DFT results

We ran ωB97X-D3(BJ) on gaseous AlF3⁻ (doublet, anion of: aluminium trifluoride) and found that its ω<sub>harm</sub> (mode 1 of 6, numbered by increasing wavenumber) is 221 cm-1, its ω<sub>harm</sub> (mode 2 of 6, numbered by increasing wavenumber) is 224 cm-1, its ω<sub>harm</sub> (mode 3 of 6, numbered by increasing wavenumber) is 314 cm-1, its ω<sub>harm</sub> (mode 4 of 6, numbered by increasing wavenumber) is 624 cm-1, its ω<sub>harm</sub> (mode 5 of 6, numbered by increasing wavenumber) is 741 cm-1 and its ω<sub>harm</sub> (mode 6 of 6, numbered by increasing wavenumber) is 741 cm-1. When the gas-phase dissociation ZrCl3Br → ZrCl3 + Br is calculated with ωB97M-V//ωB97X-D3(BJ) (remark: not checked against measurements), the BDE(0 K) is 4.09 eV. We ran DFT (PBEsol) on a (01-14) slab of Ru (ruthenium) [P6<sub>3</sub>/mmc, no. 194] (miscut from (0001), without reconstruction) (remark: not checked against measurements) and found that its surface formation energy is 3.5 J/m^2. When the reaction [C2H3O2]* + WF6 → F* + [C2H3O2]WF5 at a full inhibitor layer of acetic acid (bound by AcOH + OH* → C2H3O2* + H2O; 3.4 per nm²), less one molecule per cell, on a-SiO<sub>2</sub> with a surface OH coverage of 4.1 per nm² (1.45 nm² periodic slab model) is calculated with HSE06-D3(BJ)//r2SCAN+rVV10 (remark: not checked against measurements; one patch of a glass that a learned potential made; the slab has a lower form), the reaction energy to the adsorbed products, relative to the separated reactants is -0.90 eV and the ΔE<sub>rxn</sub> (separated reactants → separated products) is 0.07 eV. We ran transition-state theory on r2SCAN-D4//PBE0-D3(BJ) on the gas-phase reaction As(NEt2)3 + H2O → As(NEt2)2(OH) + HNEt2 (remark: not checked against measurements; the barrier from the reactants' complex may be much higher) and found that its log10 of the reaction frequency per molecule (s⁻¹) in 100 Pa of co-reactant at 200 °C is -4.5, its log10 of the reaction frequency per molecule (s⁻¹) in 100 Pa of co-reactant at 300 °C is -3.4 and its log10 of the reaction frequency per molecule (s⁻¹) in 100 Pa of co-reactant at 400 °C is -2.6. When the gas-phase dissociation TaF5(NMe3) → TaF5 + NMe3 is calculated with ωB97M-V//ωB97X-D3(BJ) (remark: not checked against measurements), the BDE(0 K) is 1.48 eV. We ran HSE06-D3(BJ)//r2SCAN+rVV10 on the ligand transfer O* + NbCl5 → O-NbCl4* + Cl*, which hands Cl to a top Al atom (originally bonded to 3 O) on clean (0001)-oriented α-Al<sub>2</sub>O<sub>3</sub> slab (in-plane supercell area: 1.37 nm2) (remark: not checked against measurements; a higher saddle may lie on the way) and found that its E<sub>a</sub> from the adsorbed state is 0.12 eV, its transition-state energy relative to the separated reactants is -3.17 eV, its reverse barrier is 0.63 eV and its overall activation barrier (maximum energy increase from any state to a subsequent one) is 0.12 eV. We ran PBE0-D3(BJ)//ωB97X-D3(BJ) on gaseous CoCl2(PH3) (name: dichloro(phosphine)cobalt) (remark: not checked against measurements) and found that its vertical ionization potential is 9.22 eV, its vertical electron affinity (VEA) is 1.78 eV, its electron affinity (adiabatic) is 2.05 eV and its first VDE of the corresponding monoanion is 2.37 eV.